| compound | symmetry | functional | result |
|---|---|---|---|
| Ba2Pb3O8 | C2/m | r2SCAN with the gap of HSE06, with independent particles | k_film(193 nm) 0.53; optical constant n of the film at a wavelength of 193 nm 2.22 |
| Nb₅Al₂C₃ | R3̄m | r2SCAN+rVV10, with independent particles | k_film(193 nm) 2.44; optical constant n of the film at a wavelength of 193 nm 2.06 |
| Al₅Se₈ | F4̄3m | r2SCAN+rVV10, with independent particles | k_film(193 nm) 2.31; optical constant n of the film at a wavelength of 193 nm 2.57 |
| Fe₅Sn | P3̄m1 | r2SCAN, with independent particles | k_film(193 nm) 1.62; optical constant n of the film at a wavelength of 193 nm 1.91 |
| GdVO₃ | Pnma | r2SCAN+U with the gap of HSE06, with independent particles | k_film(193 nm) 0.47; optical constant n of the film at a wavelength of 193 nm 2.58 |
| Al5S8 | F-43m | r2SCAN+rVV10, with independent particles | k_film(193 nm) 1.55; optical constant n of the film at a wavelength of 193 nm 3.48 |
| LaIn₂Bi | P4/mmm | r2SCAN+rVV10, with independent particles | k_film(193 nm) 2.14; optical constant n of the film at a wavelength of 193 nm 0.82 |
| Sc₂Mg₂Ti | I4/mmm | r2SCAN, with independent particles | k_film(193 nm) 1.80; optical constant n of the film at a wavelength of 193 nm 0.62; thickness giving an optical density (OD) of 3 at a wavelength of 193 nm 65 nm |
| ScO₂ | C2/m | r2SCAN with the gap of HSE06, with independent particles | k_film(193 nm) 0.30; optical constant n of the film at a wavelength of 193 nm 2.68 |
| Bi₄InSe₇ | R3̄m | r2SCAN+rVV10 with the gap of HSE06, with independent particles | k_film(193 nm) 1.59; optical constant n of the film at a wavelength of 193 nm 0.87 |
| Sc6CoRu5 | Immm | r2SCAN, with independent particles | k_film(193 nm) 2.64; optical constant n of the film at a wavelength of 193 nm 0.98; thickness giving an optical density (OD) of 3 at a wavelength of 193 nm 42 nm |
| Hf₃Si₂ | P4/mbm | r2SCAN, with independent particles | k_film(193 nm) 2.24; optical constant n of the film at a wavelength of 193 nm 2.13; thickness giving an optical density (OD) of 3 at a wavelength of 193 nm 47 nm |